At the DFT-r2SCAN level, tetragonal Ni<sub>3</sub>P shows a thermal expansion coefficient along the a axis at 300 K of 11.5 10⁻⁶/K, a coefficient of linear thermal expansion (CLTE) parallel to b at 300 K of 11.5 10⁻⁶/K and a c-axis CTE at 300 K of 12.3 10⁻⁶/K. In the lab, it shows a linear thermal expansion coefficient of 12.65 10⁻⁶/K (300 to 1073 K).
At the DFT-r2SCAN level, Ti<sub>2</sub>GeSi in No. 11 shows a thermal expansion coefficient along the a axis at 300 K of 6.9 10⁻⁶/K, a coefficient of linear thermal expansion (CLTE) parallel to b at 300 K of 8.9 10⁻⁶/K and a c-axis CTE at 300 K of 11.4 10⁻⁶/K.
At the DFT-r2SCAN level, α-SrAl<sub>2</sub>O<sub>4</sub> shows a thermal expansion coefficient along the a axis at 300 K of 2.8 10⁻⁶/K, a coefficient of linear thermal expansion (CLTE) parallel to b at 300 K of 10.7 10⁻⁶/K and a c-axis CTE at 300 K of 9.1 10⁻⁶/K.
According to DFT-r2SCAN, CuAlTeSe in No. 9 has a thermal expansion coefficient along the a axis at 300 K of 11.8 10⁻⁶/K, a coefficient of linear thermal expansion (CLTE) parallel to b at 300 K of 12.1 10⁻⁶/K and a c-axis CTE at 300 K of 6.9 10⁻⁶/K.
At the DFT-r2SCAN level, Ni2P in P-62m shows a thermal expansion coefficient along the a axis at 300 K of 8.7 10⁻⁶/K, a coefficient of linear thermal expansion (CLTE) parallel to b at 300 K of 8.7 10⁻⁶/K and a c-axis CTE at 300 K of 29.0 10⁻⁶/K. In experiments on it, the linear thermal expansion coefficient is 15.05 10⁻⁶/K (300 to 1073 K).
At the DFT-r2SCAN level, 2H-ZnSe shows a thermal expansion coefficient along the a axis at 300 K of 8.3 10⁻⁶/K, a coefficient of linear thermal expansion (CLTE) parallel to b at 300 K of 8.3 10⁻⁶/K and a c-axis CTE at 300 K of 7.5 10⁻⁶/K. Measurements on ZnSe (F-43m) find a linear thermal expansion coefficient of 7 10⁻⁶/K (298 K, approximate value) and a linear thermal expansion coefficient of 7.57 10⁻⁶/K (CVD material).
At the DFT-r2SCAN level, delafossite AgRhO2 in R-3m shows a thermal expansion coefficient along the a axis at 300 K of 6.7 10⁻⁶/K, a coefficient of linear thermal expansion (CLTE) parallel to b at 300 K of 6.7 10⁻⁶/K and a c-axis CTE at 300 K of 5.3 10⁻⁶/K.
According to DFT-r2SCAN, defect chalcopyrite ZnAl<sub>2</sub>Se<sub>4</sub> has a thermal expansion coefficient along the a axis at 300 K of 8.9 10⁻⁶/K, a coefficient of linear thermal expansion (CLTE) parallel to b at 300 K of 8.9 10⁻⁶/K and a c-axis CTE at 300 K of 6.3 10⁻⁶/K.
At the DFT-r2SCAN level, FeB-type ZrSi shows a thermal expansion coefficient along the a axis at 300 K of 7.9 10⁻⁶/K, a coefficient of linear thermal expansion (CLTE) parallel to b at 300 K of 8.0 10⁻⁶/K and a c-axis CTE at 300 K of 6.5 10⁻⁶/K. Experiment gives ZrSi (phase not stated) a linear thermal expansion coefficient of 8.3 10⁻⁶/K.
According to DFT-r2SCAN, BeP2 in C2/c has a thermal expansion coefficient along the a axis at 300 K of 5.3 10⁻⁶/K, a coefficient of linear thermal expansion (CLTE) parallel to b at 300 K of 5.3 10⁻⁶/K and a c-axis CTE at 300 K of 4.7 10⁻⁶/K.
According to DFT-r2SCAN, B27-TiB has a thermal expansion coefficient along the a axis at 300 K of 5.5 10⁻⁶/K, a coefficient of linear thermal expansion (CLTE) parallel to b at 300 K of 5.5 10⁻⁶/K and a c-axis CTE at 300 K of 6.9 10⁻⁶/K. Measurements on it find a linear thermal expansion coefficient of 8.6 10⁻⁶/K.
At the DFT-r2SCAN level, CuGe<sub>2</sub>P<sub>3</sub> in No. 44 shows a thermal expansion coefficient along the a axis at 300 K of 5.8 10⁻⁶/K, a coefficient of linear thermal expansion (CLTE) parallel to b at 300 K of 7.0 10⁻⁶/K and a c-axis CTE at 300 K of 8.4 10⁻⁶/K. Experimentally, CuGe2P3 (E1, F-43m) has a linear thermal expansion coefficient of 8.21 10⁻⁶/K. Experimentally, CuGe2P3 (phase not stated) has a linear thermal expansion coefficient of 8.21 10⁻⁶/K (300 K).